Simulation summary

r2SCAN run on NbTaSc₂C₄ [P2/m] finished: DOS at E_F with SOC = 0.13 per eV per atom, E_coh (SOC) = 7.33 eV per atom